First-principles data

[r2SCAN-D4/SMD//B3LYP-D4] aqueous cleavage of the Si-O bond of Si(CH3)3-OH (a cluster model of a low-k organosilicate) by OH⁻, plus 3 explicit H2O, etchant conc. 1 M, proceeding associatively (remark: this method missed its lab check; the change with temperature is unreliable): decadic logarithm of the Eyring–Polanyi rate per bond in s⁻¹ at 80 °C with etchant at 1 mol dm⁻³ = 0.0
[HSE06] Ti_W defect in freestanding single-layer 2H-WS₂ at −2% biaxial strain (remark: such values missed their lab check): acceptor ionization energy (-/0) = 0.84 eV, E_CBM - E(-/0) = 1.71 eV, ε(0/-1) − E_vac = -5.19 eV, E(2-/-) - E_VBM = 1.84 eV, E_CBM - E(2-/-) = 0.71 eV, ε(-1/-2) − E_vac = -4.19 eV
[r2SCAN on HSE06 geometries] beta-Ga2O3 (C2/m), Al on Ga's site next to Mg on Ga's site, charge 0, spin 1/2, on the Ga site with 6 O at a mean 2.00 Å and the Ga site with 6 O at a mean 2.00 Å, about C1 symmetry, nucleus: Mg with 6 O at 1.97 to 2.17 Å, part of the defect, 2.17 Å from the atom with the most spin: CQ(²⁵Mg) = 7.19 MHz, ∫(ρ↑ − ρ↓) dV over the atom's Voronoi cell = -0.004 electrons
[B3LYP-D4/C-PCM] sixth transition state in the aqueous cleavage of the Si-N bond of Si(OSiH3)(NH2)2-NHSiH3 (a cluster model of silicon oxynitride) by two HF, 3 further explicit waters, etchant at 1 mol/L, its parts already together, associative path; at this point: Si-N breaks: internuclear distance of the scissile Si–N bond to the leaving group = 2.849 Å, imaginary frequency magnitude = 62 cm⁻¹
[RPBE//rev-vdW-DF2] reaction Ir(CH2CHCHCH2)(Cp)* → Ir(Cp)* + CH2CHCHCH2* on Ir(111) precovered with 1.9 (Cp) per nm², surface cell area 1.61 nm² (remark: the layer has a lower arrangement that the search missed; DFT didn't follow the whole path; the reactant is unbound in this method, so this means little): Ea from the adsorbed reactant = 2.09 eV
[r2SCAN+rVV10] barium and tungsten co-doped HfO₂, monoclinic P21/c polymorph, 3.12% and 3.12% of cation sites respectively, cell and ions relaxed to zero stress, single Hf₃₀BaWO₆₄ SQS cell: Ba effective coordination number = 6.6, mean bond distance of Ba to its bonded neighbours = 2.469 Å, Hf effective coordination number = 6.7, mean bond distance of Hf to its bonded neighbours = 2.127 Å, W effective coordination number = 6.3, mean bond distance of W to its bonded neighbours = 1.975 Å
[r2SCAN ΔSCF on HSE06 geometries] bilayer of a-Al₂O₃ on top of a-InGaZn₄O₇, O atom (bonded to 3 Al at 1.82 to 1.88 Å and 1 Zn at 2.23 Å; 4.6 Å from the defect's centre; 0.2 Å into the amorphous Al2O3 from the interface) at an O vacancy (charge +2; 2.2 Å into the amorphous InGaZn4O7 from the interface) in a stack (remark: atoms' shifts narrowly missed their lab check; one small model of the interface): O 1s BE shift vs. the same atom without the defect = 0.78 eV
[transition-state theory on HSE06-D3(BJ)//r2SCAN+rVV10 with a ωB97M-V cluster correction] NH₂-terminated α-cristobalite SiO₂(101) at 4.9 NH₂ nm⁻², etch step (*O)2SiF2 + HF(g) → (*O)SiF3 + *OH (HF breaking the Si-O back bond; once the site has reacted with 1 HF), 1.63 nm² surface cell (remark: r2SCAN+rVV10 missed its lab check on barriers; the surface is metastable, as it has a lower form): log10 reaction rate (s⁻¹ per free site, from gas, 1 Torr, 25 °C) = -11.6, log10 reaction rate (s⁻¹ per free site, from gas, 1 Torr, 250 °C) = -5.9, log10 reaction rate (s⁻¹ per free site, from gas, 1 Torr, 600 °C) = -2.8, log10 of the rate constant in s⁻¹ for reaction from the adsorbed state at 25 °C = -10.7, log10 of the rate constant in s⁻¹ for reaction from the adsorbed state at 250 °C = -0.9, log10 of the rate constant in s⁻¹ for reaction from the adsorbed state at 600 °C = 4.3
[r2SCAN ΔSCF] amorphous In-Ga-Zn oxide (In:Ga:Zn = 3:2:1), O atom (neighbours Ga at 1.89 Å (which has 4 O), In at 2.06 Å (5 O), In at 2.16 Å (6 O)), defect-free, quenched sample 8 (remark: not checked against measurements; a learned potential made the glass): XPS chemical shift ΔEb of the O 1s level relative to its mean in the defect-free film = 0.23 eV
[PBEsol on HSE06 geometries] α-gallium(III) nitride, Mn-B pair (Mn_Ga–B_Ga), charge +1, spin 3/2, about C1 symmetry, nucleus: Mn with 4 N at 1.87 to 1.94 Å, part of the defect and with the most spin (remark: not checked against measurements): CQ(⁵⁵Mn) = -71.5 MHz
[optB88-vdW//rev-vdW-DF2] Mo(C₆H₆)₂ adsorbate on Mo₅Si₃(110), Si-terminated (remark: the same calculation in rev-vdW-DF2 missed its lab check on binding energies): ΔG of adsorption at 200 °C and a pressure of 10 Pa, harmonic adsorbate model = 0.07 eV, ΔG of adsorption at 300 °C and a pressure of 10 Pa, harmonic adsorbate model = 0.31 eV, ΔG of adsorption at 400 °C and a pressure of 10 Pa, harmonic adsorbate model = 0.55 eV
[r²SCAN] molybdenum mononitride (MoN) (Pnma), K impurity, chemical-potential range limited by precipitation of the pure elements or by vacancies forming spontaneously, without other compounds as competing phases (remark: this method missed its lab check; the perfect host can distort, which makes this less sure; this route is in doubt): equilibrium activation energy Q for diffusion via Mo vacancies in the Mo-rich limit, measured from its lowest-energy site = 2.97 eV, activation energy for Mo-vacancy-mediated diffusion at equilibrium under N-rich conditions, referenced to the most stable site = 1.95 eV
[PBEsol on r2SCAN geometries] hydrogen-terminated silicon (100) in the 2×1 reconstruction (one H at each end of every dimer), recoil ejection of SiH from the surface, kick 50° from the outward normal at a random open azimuth to the whole SiH group, which has 3 Si-Si bonds to the surface and whose Si lies 1.39 Å below the highest atom, 1.18 nm² cell at 0 K (remark: the same calculation in r2SCAN missed its lab check on differences between elements' cohesive energies): neutral SiH removal energy at frozen geometry = 7.16 eV
[HSE06 on r2SCAN geometries] BAs (space group F-43m) doped with 5.7×10²⁰ cm⁻³ Sn occupying 1.56% of the B sublattice, periodically repeated neutral dopants, lattice constants fixed at the undoped r2SCAN values, no SOC (remark: not checked against measurements): free electrons per dopant = 1, theoretical intrinsic band gap of the host material = 1.821 eV
[r²SCAN] amorphous phase of In-Ga-Zn-O with 5:1:6 cation stoichiometry, O atom (bonded to 3 In and 1 Zn; 3.37 Å from the defect) at interstitial H (charge -1; as a hydroxyl; nearest metals Zn at 2.3 Å, Zn at 2.6 Å, In at 2.7 Å, In at 2.9 Å and In at 2.9 Å) (remark: not checked against measurements; a learned potential made the glass; it may ionize in a larger cell; metals trap two of the electrons, and in HSE06 such forms are almost never as stable as charge +1; includes a lasting rearrangement of the glass; without the cell's charged background, about 0.2 eV higher per unit of positive charge; with the core hole its sign may differ): initial-state O 1s core-level binding energy shift relative to the O average in the defect-free film = 0.32 eV, initial-state ΔBE(O 1s) vs. the same atom without the defect = 0.07 eV
[HSE06+D3(BJ)] regular Sn-Al bond with added 2 F near the interface of amorphous Al2O3 on SnO(001), SnO side of interface 1, d = 0.7 Å (remark: one site in one model): total spin magnetic moment (q = -2) = 0.00 Bohr magnetons
[RPBE on r2SCAN geometries] Ta₄N₅ (I4/m), Pt impurity, chemical-potential range limited by precipitation of the pure elements or by vacancies forming spontaneously, without other compounds as competing phases (remark: not checked against measurements): activation energy for interstitial diffusion at equilibrium under Ta-rich conditions, referenced to the most stable site = 6.95 eV, activation energy for interstitial diffusion at equilibrium under N-rich conditions, referenced to the most stable site = 5.53 eV
[r2SCAN + one-dimensional multiphonon theory with HSE06 coupling] wurtzite AlN (P63mc), Ca on Al's site next to a vacancy of N, net spin 0 μB at charge +2 and 1 μB at charge +1 (remark: such values missed their lab check badly, and real capture can be far faster): σp(T = 300 K) for direct multiphonon capture of a hole at a defect of charge +1 = 4e-19 cm²
[HSE06 ΔSCF on r2SCAN+rVV10 geometries] hydroxylated wurtzite ZnO(0001), with 5.6 bridging OH per nm², surface O atom (bonded to 2 H and Zn; donating an H bond to Cl, donating an H bond to O; 0.6 Å above the adsorbate-free surface's top heavy atom) beside reacted HCl (split into Cl (on Zn) and H (on O)), coverage 0.92 per nm² (remark: its lab check passed, but had no case like this; the slab has an unscreened polarization field; the slab's own field lowers the top's lines by roughly 0.2 eV against the substrate's; other products may be lower): O 1s core ionization energy (relative to the vacuum level of the surface with no adsorbate, calibrated using one experimental peak) = 536.35 eV, EB(O 1s) − EB(substrate O 1s) = 3.24 eV
[r²SCAN] 2H-molybdenum disulphide, Ti-Cl pair (Ti_Mo–Cl_S), 2H polytype, at the measured lattice, charge -1, atom: Ti with 5 S at 2.39 to 2.40 Å and 1 Cl at 2.47 Å, part of the defect: QTAIM atomic charge of Ti in the ground state = 1.60 e
[B3LYP-D4/C-PCM with 12 explicit outer waters] [Cu(NH₃)(H₂O)₅]³⁺(aq), octahedral, S = 1 (remark: a structure keeps a stray imaginary mode): average Cu–NH3 bond length = 2.043 Å, d_avg(Cu–OH₂) = 2.019 Å, number of hydrogen bonds donated to outer-sphere water molecules = 12, number of H-bonds accepted from outer-shell waters = 4
[DD-r2SCAN] hafnia (HfO₂) (Pca2₁), La-C pair (La_Hf–C_O), charge-state-specific ground-state geometry (remark: not checked against measurements): minimum principal component of the elastic dipole tensor, charge state +1, Fermi level at the valence band maximum (positive for expansion) = 12.1 eV, intermediate principal value of the force dipole tensor (elastic dipole, positive for dilation of the crystal) in the +1 charge state, EF at the valence band top = 19.9 eV, largest principal value of the elastic dipole tensor in charge state +1 with the Fermi level at the VBM (positive for lattice expansion) = 39.1 eV
[LDA] vacancy-compensated P42/nmc HfO₂ with 12.5 cation% La and 3.12% of the O sites empty (dopants filling adjacent cation layers in sequence, layer normal along c of the polar phase), no external stress, supercell composition Hf₂₈La₄O₆₂ (remark: the same calculation in r2SCAN+rVV10 missed its lab check; the polar phase is strongly distorted; the tetragonal cell is distorted, and is tetragonal only on average): energy relative to the polar orthorhombic Pca2_1 phase = -26.5 meV per formula unit
[PBEsol on HSE06 geometries] 4H-silicon carbide (P6₃mc), Ti-Cl pair (Ti_Si–Cl_C), 4H polytype, charge +1, spin 1, on the quasi-cubic site of C and the quasi-cubic site of Si, about Cs symmetry, nucleus: Si with 4 C at 1.89 to 1.90 Å and 1 Si at 2.62 Å, 5.75 Å from the atom with the most spin, mean of 2 alike (remark: the ground state is unsure; the isotropic part lacks core polarization): A_iso(²⁹Si) = -9.43 MHz, b(²⁹Si) (A∥ = a + 2b) = -0.84 MHz